Simulation summary

tetragonal Ni5GeTe2 (001) surface (I4/mmm, no. 139) by r²SCAN -> adsorption energy of O by r2SCAN 2.69 eV, adsorption energy of OOH by r2SCAN 4.67 eV, adsorption energy of O less that of OOH by r2SCAN -1.97 eV